Computed values

At the r2SCAN on HSE06 geometries level, a missing O atom in o-HfO₂ (space group Pca2₁, #29) (charge -1, spin 1/2, on the O site with 4 Hf at a mean 2.18 Å, about C1 symmetry, nucleus: Hf with 7 O at 2.03 to 2.26 Å, 5.86 Å from the atom with the most spin) (remark: the electron may be partly the host's own) shows an integrated spin magnetization in the atom's Voronoi volume of 0.004 electrons.
At the HSE06 level, interstitial Rh in diamond cubic Si (charge 0, spin 1/2, about C2v symmetry, nucleus: Si with 4 Si at 2.32 to 2.40 Å and 1 Rh at 2.41 Å, 2.41 Å from the atom with the most spin, mean of 2 alike) (remark: sensitive to the k-mesh) shows an integrated spin magnetization in the atom's Voronoi volume of 0.057 electrons, an integrated s spin density inside the atomic PAW sphere of 0.001 electrons, an atomic p spin population ρ_p (PAW sphere) of 0.026 electrons and a N_d↑ − N_d↓ in the atom's PAW sphere of -0.001 electrons.